First-principles data

GaNb$_{4}$Si in #97; PBEsol+DMFT; largest persistent d-electron local moment in the paramagnet: 0.101 μ_B; largest equal-time local magnetic moment of any d shell: 1.741 μ_B; effective mass enhancement: 1.108
MoHf$_{2}$ in #123; PBEsol+DMFT; calculated band gap: 0.0 eV
CaSrNI in #164; PET-MAD-S 1.6 (machine-learned potential); VRH shear modulus G: 31.23 GPa; VRH Young's modulus: 77.13 GPa; C11: 96.45 GPa; C12: 32.71 GPa; C13: 21.44 GPa; C33: 93.22 GPa
Pt$_{3}$Hf in #221, in the unit cell of TiPt$_{3}$; r2SCAN; average distance from each atom to its closest neighbor: 2.772 angstrom; mean distance between the hafnium site and the 12 closest atoms: 2.772 angstrom
SnCuYSeS$_{2}$ in #9; BEEF-vdW; E$_{f}$: -1.1 eV atom⁻¹
CdPt$_{5}$P in #123; PBEsol; electronic DOS in a window of about ±0.2 eV centered on the Fermi energy: 0.452 states/eV per atom
AgYS$_{2}$ in #10; GW (G0W0@HSE06); calculated band gap: 3.4 eV
VNa$_{2}$KO$_{8}$ in #121; DD-RSH-CAM; calculated band gap: 6.1 eV
CsH$_{2}$As in #5; PET-MAD-S 1.6+D3(BJ) (machine-learned potential); E$_{f}$: -0.3 eV atom⁻¹
CoIrV in #194, +1.5% (0001) biaxial strain; PBEsol+DMFT; largest persistent d-electron local moment in the paramagnet: 0.180 μ_B; largest equal-time local magnetic moment of any d shell: 1.847 μ_B; effective mass enhancement: 1.289
ZnMg$_{3}$Si$_{2}$O$_{8}$ in #8, [001] axis strained uniaxially by +3%; MACE-MPA-0 (machine-learned potential); mean atomic volume: 9 Å^3/atom
Na3LuBrCl5 in P1; HSE06; calculated minimum vertical band gap: 6.184 eV; hole effective mass m$_{h}$* harmonically averaged over directions: 2.455 m_e; VRH shear modulus G: 9.80 GPa; VRH Young's modulus: 25.37 GPa; Poisson's ratio (Hill): 0.294; longitudinal wave velocity of the polycrystalline aggregate: 3.327 km/s
SnPb5Si2 in I-4; HSE06; E$_{f}$: 0.3 eV atom⁻¹
IrCs$_{4}$O$_{4}$ in #12; MACE-MPA-0 (machine-learned potential); mean atomic volume: 26 Å^3/atom
MoTa$_{3}$N$_{4}$ in #187; HISS+SOC; calculated band gap: 0.0 eV
Sc$_{4}$B$_{2}$SbTe in #187; SevenNet-0 (machine-learned potential); mean atomic volume: 20 Å^3/atom